DFT results

Task: estimate the rev-vdW-DF2 result for the elementary step cyclo[CH(CH3)CH2CH2CH2CH2]* → cyclo[C(CH3)CH2CH2CH2CH2]* + H* on the Ru(0001) surface.
Answer: dTS(C-H), breaking bond 1.56 angstrom, magnitude of the imaginary vibrational wavenumber at the saddle point, slab kept rigid 898 cm-1, net Bader charge of the adsorbate at the transition state -0.13 e and zero-point energy correction to the forward activation energy -0.17 eV